First-principles data

monoclinic ZrO2 in P21/c, F on O's site next to N on O's site, charge +1, spin 1/2, on the O site with 3 Zr at a mean 2.09 Å and the O site with 3 Zr at a mean 2.09 Å, about C1 symmetry, nucleus: Zr with 6 O at 2.06 to 2.30 Å and 1 N at 2.15 Å, 2.15 Å from the atom with the most spin / r2SCAN on HSE06 geometries (remark: this charge is never the stable one; the isotropic part is numerically unsure by about 3 MHz; the isotropic part lacks core polarization; in a test radical the isotropic part was over 25% off the all-electron value) / a_iso(⁹¹Zr) 14.2 MHz